DFT results

compound, case, functional, result
the third transition state in the aqueous cleavage of the Si-O bond of Si(OH)3-OPO(OH)2 (a cluster model of phosphosilicate glass) by water (helped by H3PO4), "3 further explicit waters, etchant at 1 mol/L, associative path; at this point: Si-O breaks", B3LYP-D4/C-PCM, Si-O distance (bond to the leaving group) 2.209 Å; magnitude of the imaginary frequency 146 cm-1
first intermediate in the aqueous cleavage of the Si-O bond of Si(OH)3-OHf(OH)3 (a cluster model of a silicate of Hf) by HF with H3O⁺, "3 further explicit waters, etchant at 1 mol/L, its parts already together, associative path; at this point: adduct", B3LYP-D4/C-PCM, Si-O distance (bond to the leaving group) 1.654 Å; Si-F distance (new bond) 1.795 Å; angle between the new bond and the bond to the leaving group 89 degrees
second transition state in the aqueous cleavage of the Si-O bond of SiF3-OSi(NH2)3 (a cluster model of silicon oxynitride) by water (helped by H3PO4), "3 further explicit waters, etchant at 1 mol/L, associative path; at this point: Si-O forms", B3LYP-D4/C-PCM, Si-O distance (bond to the leaving group) 1.650 Å; magnitude of the imaginary frequency 62 cm-1; Si-O distance (forming bond) 3.104 Å; angle between the forming bond and the bond to the leaving group 74 degrees
the second intermediate in the aqueous cleavage of the Si-O bond of Si(OH)3-OSn(OH)3 (a cluster model of a silicate of Sn) by acid hydrolysis with H3O⁺, "3 further explicit waters, etchant at 1 mol/L, associative path; at this point: adduct", B3LYP-D4/C-PCM, Si-O distance (bond to the leaving group) 1.907 Å
transition state 3 in the aqueous-phase Si–O scission of the SiO2 model cluster Si(OH)F2-OSi(OH)3 by HF, "3 further explicit waters, etchant at 1 mol/L, associative path; at this point: Si-O breaks", B3LYP-D4/C-PCM, Si-O distance (bond to the leaving group) 2.196 Å; magnitude of the imaginary frequency 109 cm-1
fourth transition state in the aqueous cleavage of the Si-O bond of Si(OH)2-O in the ring Si(OH)2O(Si(OH)2O)3 (a cluster model of SiO2) by HF with H3O⁺, "3 further explicit waters, etchant at 1 mol/L, its parts already together, associative path; at this point: Si-O breaks", B3LYP-D4/C-PCM, Si-O distance (bond to the leaving group) 2.188 Å; magnitude of the imaginary frequency 92 cm-1
Si(OH)3-OSiH3 (SiO2 cluster model) + F⁻ at TS1 of aqueous Si-O bond cleavage, "no further explicit waters, etchant at 1 mol/L, associative path; at this point: Si-F forms", B3LYP-D4/C-PCM, Si-O distance (bond to the leaving group) 1.649 Å; magnitude of the imaginary frequency 146 cm-1; Si-F distance (forming bond) 2.353 Å; angle between the forming bond and the bond to the leaving group 180 degrees
the second transition state in the aqueous cleavage of the Si-O bond of Si(OSiH3)2(OH)-OSiH3 (a cluster model of SiO2) by H2SO4, "3 further explicit waters, etchant at 1 mol/L, its parts already together, associative path; at this point: Si-O breaks", B3LYP-D4/C-PCM, Si-O distance (bond to the leaving group) 2.326 Å; magnitude of the imaginary frequency 100 cm-1